Computed values

the gas-phase dissociative electron attachment e⁻ + WCl4(OH) → WCl3(OH) + Cl⁻
functional: CCSD(T)//ωB97X-D3(BJ)
remark: not checked against measurements
thermochemical threshold energy at 0 K: -0.36 eV

gas-phase dissociative ionization e⁻ + MgCp(SiMe3) → Mg(SiMe3) + Cp⁺ + 2 e⁻
functional: B2GP-PLYP-D3(BJ)//ωB97X-D3(BJ)
remark: not checked against measurements
thermochemical threshold energy at 0 K: 11.83 eV

gas-phase dissociative electron attachment e⁻ + LaCp2Br → LaCpBr + Cp⁻
functional: ωB97M-V//ωB97X-D3(BJ)
remark: not checked against measurements
thermochemical threshold energy at 0 K: 2.74 eV

gas-phase dissociative electron attachment e⁻ + Ni(EtCp)H → NiH⁻ + EtCp
functional: CCSD(T)//ωB97X-D3(BJ)
remark: not checked against measurements; a ground state's spin is unsure
thermochemical threshold energy at 0 K: 2.72 eV

the gas-phase ion-pair formation e⁻ + GaMe2(iPr-amd) → GaMe(iPr-amd)⁺ + CH3⁻ + e⁻, iPr-amd: N,N'-diisopropylacetamidinato
functional: B2GP-PLYP-D3(BJ)//ωB97X-D3(BJ)
remark: not checked against measurements
thermochemical threshold energy at 0 K: 8.29 eV

gas-phase dissociative electron attachment e⁻ + GaMe2(SiMe3) → GaMe2 + SiMe3⁻
functional: CCSD(T)//ωB97X-D3(BJ)
remark: not checked against measurements
thermochemical threshold energy at 0 K: 2.09 eV

gas-phase dissociative electron attachment e⁻ + SeMe(NEt2) → Se(NEt2) + CH3⁻
functional: PBE0-D3(BJ)//ωB97X-D3(BJ)
remark: not checked against measurements
thermochemical threshold energy at 0 K: 2.22 eV

gas-phase dissociative ionization e⁻ + Zr(NMe2)3(OSiH3) → Zr(NMe2)2(OSiH3)⁺ + NMe2 + 2 e⁻
functional: B2GP-PLYP-D3(BJ)//ωB97X-D3(BJ)
remark: not checked against measurements
thermochemical threshold energy at 0 K: 9.40 eV

gas-phase dissociative electron attachment e⁻ + Co(acac)(C4H6) → Co(acac)⁻ + 1,3-C4H6, acac: acetylacetonato, ligand: butadiene
functional: ωB97M-V//ωB97X-D3(BJ)
remark: not checked against measurements; spin-contaminated
thermochemical threshold energy at 0 K: 1.57 eV

gas-phase dissociative ionization e⁻ + ScCp2Br → ScCp2 + Br⁺ + 2 e⁻
functional: B2GP-PLYP-D3(BJ)//ωB97X-D3(BJ)
remark: not checked against measurements
thermochemical threshold energy at 0 K: 16.23 eV

gas-phase dissociative electron attachment e⁻ + Cu(MeCp)2 → Cu(MeCp) + MeCp⁻
functional: r²SCAN-D4//ωB97X-D3(BJ)
remark: not checked against measurements
thermochemical threshold energy at 0 K: 1.08 eV

the gas-phase ion-pair formation e⁻ + Cr(CO)4(PF3) → Cr(CO)4⁺ + PF3⁻ + e⁻
functional: PBE0-D3(BJ)//ωB97X-D3(BJ)
remark: not checked against measurements; a ground state's spin is unsure
thermochemical threshold energy at 0 K: 8.73 eV

gas-phase dissociative ionization e⁻ + CrCp(NH2) → Cr(NH2)⁺ + Cp + 2 e⁻
functional: PBE0-D3(BJ)//ωB97X-D3(BJ)
remark: not checked against measurements
thermochemical threshold energy at 0 K: 10.35 eV

the gas-phase dissociative electron attachment e⁻ + FeCpEt(CO)2 → FeCp(CO)2 + C2H5⁻
functional: ωB97M-V//ωB97X-D3(BJ)
remark: not checked against measurements
thermochemical threshold energy at 0 K: 1.92 eV

gas-phase dissociative ionization e⁻ + RuCpH(CO) → RuH(CO) + Cp⁺ + 2 e⁻
functional: CCSD(T)//ωB97X-D3(BJ)
remark: not checked against measurements; some of this molecule's thresholds have a large triples correction
thermochemical threshold energy at 0 K: 12.41 eV

gas-phase ion-pair process e⁻ + Nb(CF3)Cl4 → NbCl4⁺ + CF3⁻ + e⁻
functional: r²SCAN-D4//ωB97X-D3(BJ)
remark: not checked against measurements
thermochemical threshold energy at 0 K: 7.61 eV